DFT results

compound, symmetry, method, result
Mo₂Al₃B₁₀, "P6/mmm, No. 191", "a learned potential, on a structure that the potential relaxed and DFT didn't", "volume by a learned potential, on a structure that it relaxed and DFT didn't 8.49 Å³ per atom; formation energy by a learned potential, on a structure that it relaxed and DFT didn't -0.142 eV per atom; energy above rivals by a learned potential, on a structure that it relaxed and DFT didn't 67 meV per atom"
In₂GaSbSe₃, "P3m1, No. 156", r2SCAN+rVV10, net moment 0.0 μB per atom
antiperovskite Sc₃SnC, -, GGA-PBE, volume 19 Å³ per atom
YSBr, "Pmmn, No. 59", HSE, computed band gap 3.9 eV